Calculated properties

Formula; Case; Functional; Shortest bond from adsorbate Al to surface Rh [Å]; Shortest bond from adsorbate Al to surface Al [Å]; Shortest bond from adsorbate N to surface Al [Å]; Shortest bond from adsorbate N to surface Rh [Å]; Al-C bond length within the adsorbate [Å]; Longest C-C bond length within the adsorbate [Å]
Al(Me-amd)(C₂H₅)₂ adsorbed on Al/Rh-terminated RhAl(110); Me-amd: N,N'-dimethylacetamidinate; rev-vdW-DF2; 2.50; 3.08; 2.04; 2.19; 2.01; 1.53